Formula & Symmetry & System & Functional & Work function [eV] \\
\hline
FeNi5 & C2/m & (310) surface & r2SCAN & 4.93 \\